{"compound": "amorphous InGaZnO4 of low density (5.24 g/cm³)", "system": "In atom (neighbours O at 2.08, 2.16, 2.17 and 2.20 Å; nearest metal In at 2.93 Å; 2.22 Å from the defect) with the most spin in its sphere at an O vacancy (charge +1; the missing O was bonded to 1 In and 2 Zn; nearest metals Zn at 2.0 Å, In at 2.2 Å, Zn at 2.9 Å, Ga at 3.1 Å and Ga at 3.3 Å)", "method": "HSE06 on r2SCAN geometries", "remark": "not checked against measurements; a learned potential made the glass; it may ionize in a larger cell; this method's Ga and In couplings were 30 to 70% too small in two measured radicals; the isotropic part lacks core polarization; this form is never the stable one in HSE06", "isotropic hyperfine constant A_iso of ¹¹⁵In [MHz]": 4093, "principal ¹¹⁵In hyperfine coupling constant of least magnitude [MHz]": 4046, "¹¹⁵In hyperfine coupling tensor principal component (intermediate in magnitude) [MHz]": 4049, "strongest principal hyperfine coupling to the indium-115 nucleus [MHz]": 4184}